Formula	Space group	Method	Result
Pd2Cu2Au5	P-1	DFT-r2SCAN	density of states at the Fermi level with spin-orbit coupling 0.29 per eV per atom
La3Pt4Si4	Immm	DFT-r2SCAN	density of states at the Fermi level with spin-orbit coupling 0.59 per eV per atom; atomisation energy per atom including spin-orbit effects 5.80 eV per atom
Cu2Au5Al2	P1	DFT-r2SCAN	density of states at the Fermi level with spin-orbit coupling 0.27 per eV per atom
Zr2W2C3	C2/m	DFT-r2SCAN	density of states at the Fermi level with spin-orbit coupling 0.37 per eV per atom; atomisation energy per atom including spin-orbit effects 7.61 eV per atom
RhPtSb2	P-3m1	DFT-r2SCAN	density of states at the Fermi level with spin-orbit coupling 0.45 per eV per atom
Ti2PdPtAl2	P-6m2	DFT-r2SCAN	density of states at the Fermi level with spin-orbit coupling 0.47 per eV per atom
PdPt5Se12	C2/m	r2SCAN+rVV10	density of states at the Fermi level with spin-orbit coupling 0.03 per eV per atom
Ba3Ir2Si4	C2/m	DFT-r2SCAN	density of states at the Fermi level with spin-orbit coupling 0.68 per eV per atom
SrIr4In8	I4/mmm	DFT-r2SCAN	density of states at the Fermi level with spin-orbit coupling 0.57 per eV per atom
Co2CrTe6	R3	DFT-r2SCAN	density of states at the Fermi level with spin-orbit coupling 0.64 per eV per atom
Ni3PtGa3Al	R3	DFT-r2SCAN	density of states at the Fermi level with spin-orbit coupling 0.28 per eV per atom
V3Co2Pt3	Pmmm	DFT-r2SCAN	density of states at the Fermi level with spin-orbit coupling 0.73 per eV per atom; atomisation energy per atom including spin-orbit effects 5.19 eV per atom
RhAuBi4	P4/mmm	r2SCAN+rVV10	density of states at the Fermi level with spin-orbit coupling 0.35 per eV per atom
Au2GaAl6	Immm	DFT-r2SCAN	density of states at the Fermi level with spin-orbit coupling 0.18 per eV per atom
ordered Hf0.5Ti0.5Ir	Cmcm	DFT-r2SCAN	density of states at the Fermi level with spin-orbit coupling 0.59 per eV per atom; atomisation energy per atom including spin-orbit effects 6.79 eV per atom
Sr2Ca3Pt2	C2/m	DFT-r2SCAN	density of states at the Fermi level with spin-orbit coupling 0.39 per eV per atom
AgAu2SnTe4	I-42m	r2SCAN+rVV10	density of states at the Fermi level with spin-orbit coupling 0.44 per eV per atom
Mg5Au4In	P4/mmm	DFT-r2SCAN	density of states at the Fermi level with spin-orbit coupling 0.28 per eV per atom
Cr3Ta8O24	Pmm2	r2SCAN+U	density of states at the Fermi level with spin-orbit coupling 0.04 per eV per atom
HfTi2Ni2Pd2As4	Pm	DFT-r2SCAN	density of states at the Fermi level with spin-orbit coupling 0.16 per eV per atom
Tl3Cr2Cl7	I4/mmm	r2SCAN+U+rVV10	density of states at the Fermi level with spin-orbit coupling 0.16 per eV per atom
MgAu2Zn4	R-3m	DFT-r2SCAN	density of states at the Fermi level with spin-orbit coupling 0.26 per eV per atom
Mg4PtZn3	P4/mmm	DFT-r2SCAN	density of states at the Fermi level with spin-orbit coupling 0.31 per eV per atom; atomisation energy per atom including spin-orbit effects 2.33 eV per atom
LaRhCuGaSn	P4/nmm	DFT-r2SCAN	density of states at the Fermi level with spin-orbit coupling 0.51 per eV per atom
AuZn11In	C2/m	DFT-r2SCAN	density of states at the Fermi level with spin-orbit coupling 0.28 per eV per atom
Zr2FeCoIr2Al2	P-4m2	DFT-r2SCAN	density of states at the Fermi level with spin-orbit coupling 0.14 per eV per atom; atomisation energy per atom including spin-orbit effects 5.77 eV per atom
CsIrGe	P4/nmm	r2SCAN+rVV10	density of states at the Fermi level with spin-orbit coupling 0.41 per eV per atom
Zr2TaRu3	Cmmm	DFT-r2SCAN	density of states at the Fermi level with spin-orbit coupling 0.54 per eV per atom; atomisation energy per atom including spin-orbit effects 6.76 eV per atom
CaRhPdSn2	P4/nmm	DFT-r2SCAN	density of states at the Fermi level with spin-orbit coupling 0.36 per eV per atom
ScAmSe3	Cmcm	DFT-r2SCAN	density of states at the Fermi level with spin-orbit coupling 1.03 per eV per atom
Ag5Au2	C2/c	DFT-r2SCAN	density of states at the Fermi level with spin-orbit coupling 0.27 per eV per atom
FeCo2Pt6	Fmmm	DFT-r2SCAN	density of states at the Fermi level with spin-orbit coupling 0.52 per eV per atom; atomisation energy per atom including spin-orbit effects 5.18 eV per atom